First-principles data

1. ZnSnSb$_2$ (space group I-42d), (110) surface plane, 6.7 Å thick: HSE03 electron affinity χ 4.69 eV
2. LiSbTe$_2$ (space group R-3m), neutral lithium-on-antimony antisite (Li$_{\mathrm{Sb}}$), (0001) biaxial strain ε = -1% (indexed on the ordered crystal's axes), 28 atoms per cell, elemental reference states: PBE+D3(BJ) defect formation enthalpy ΔH$_f$ -0.73 eV
3. rock-salt CaO (space group Fm-3m), (001) surface, 19.4 Å film: HSE06@PBE computed minimum direct band gap 4.333 eV [lab value: bulk CaO (NaCl type, Fm-3m): smallest direct gap = 6.88 eV (single crystal, 2 K, direct gap at X point)]
4. InTiF$_4$ (space group P-43m), (110) surface plane, 7.2 Å thick: r²SCAN (remark: doubtful: it includes the strain energy of another functional's geometry) surface energy σ -0.04 J/m2